First-principles data

With HSE06, we obtain for a sodium–zinc defect pair (Na(i)–Zn(Si)) in Si-I (charge 0, spin 1/2, about Cs symmetry, nucleus: Si with 3 Si at 2.33 to 2.41 Å, 1 Zn at 2.71 Å and 1 Na at 2.77 Å, with the most spin) (remark: probably depends on the cell's size) a Voronoi atomic spin population ρ of 0.314 electrons, a s-orbital spin population in the atom's PAW sphere of 0.014 electrons, a p-orbital spin population in the atom's PAW sphere of 0.123 electrons and a d contribution to the site's PAW-sphere spin magnetisation of 0.001 electrons.